Calculated properties

| Crystal | Space group | Method | Remark | Result |
|---|---|---|---|---|
| YMnCoB2 | I-4m2 | r²SCAN | - | absorption of a small sphere in water (400 to 700 nm) 16 μm²/μm³; absorption of a small sphere in water (700 to 1350 nm) 5.3 μm²/μm³ |
| ZrHf5 | P-62m | r²SCAN | metallic, and in good metals electrons carry most of the heat | bulk over shear modulus 1.86; longitudinal sound speed 3.92 km/s; transverse sound speed 2.19 km/s; mean sound speed 2.44 km/s; Debye temperature 257 K; minimum lattice thermal conductivity 0.58 W/(m K) |